DyIrSi$_{3}$ (No. 107), uniaxially strained by -2% along [100]; DFT (PBEsol); net magnetic moment 0.9 μB per atom
Ag$_{2}$BrCl (No. 65), using the Na$_{2}$BrCl cell parameters; DFT (r2SCAN); lowest optical phonon at the zone centre (negative if imaginary) 21.24 cm⁻¹; mean electronic relative permittivity 3.356; long-wavelength refractive index (mean over directions) 1.832
Ca5As8 (C2/m); hybrid DFT (HSE06); calculated band gap 1.2 eV
Nb4AsP3 (C2), -0.75% biaxial strain in the (001) plane; hybrid DFT (HSE06); calculated band gap 0.0 eV
ScPbIO$_{6}$ (No. 149); mBJ; mean electron effective mass 0.96 electron masses
Pt$_{2}$PdGa (No. 123); WC; density of states within about 0.2 eV of the Fermi level 0.515 states/eV per atom; mean Fermi velocity 6.265 10⁵ m/s
PbMg$_{3}$Se$_{2}$Te$_{2}$ (No. 38); GW (G0W0@HSE06); calculated band gap 2.9 eV
InAl$_{2}$N$_{3}$ (No. 119), uniaxially strained by -3% along [110]; DFT (r2SCAN); energy relative to the unstrained cell 5.220 meV/atom; uniaxial stress, positive in tension -4.346 GPa
VW7 (P4/mmm); PET-OMAD-S (machine-learned potential) (remark: without LO-TO splitting); highest zone-center phonon frequency 267 cm⁻¹
RbCdAs (P4/nmm); DFT (PBEsol); elastic constant C44 11.03 GPa; Poisson's ratio (Hill average) 0.250; longitudinal speed of sound in a polycrystal 2.963 km/s; transverse speed of sound in a polycrystal 1.711 km/s; elastic Debye temperature 184.8 K
LaAu2ZnGe2 (P-3m1); DFT (r2SCAN); volume 20 Å³ per atom
Ti$_{6}$BP$_{2}$ (No. 189); hybrid DFT (HSE06); volume 14 Å³ per atom